According to HSE06 ΔSCF on r²SCAN geometries, a Ga atom (with a share of the trapped electrons; neighbours O at 1.88, 1.91 and 1.93 Å; nearest metal Ga at 2.67 Å; 1.6 Å from the defect) at an O vacancy (charge 0; the missing O was bonded to 2 Ga and 1 Zn; nearest metals Ga at 1.6 Å, Ga at 1.7 Å, Zn at 2.6 Å, Ga at 3.3 Å and Zn at 3.5 Å) in low-density a-InGaZnO4 (ρ = 5.24 g/cm³) (remark: not checked against measurements; a learned potential made the glass) has a ΔE_B(Ga 2p) with respect to the pristine-film Ga average of -0.02 eV.